DFT results

Q: What does r²SCAN+rVV10 give for initially bare diamond(100), with symmetric dimers (2×1), after adsorbing 4.0 HCl per nm² (lateral cell area of 1.01 nm²) (remark: r2SCAN+rVV10's magnetism here may be an artefact)?
A: The Q_Bader (mean) of added H bound to 1 C is 0.06 e and the mean H-C bond length for added H bonded to 1 C is 1.089 Å.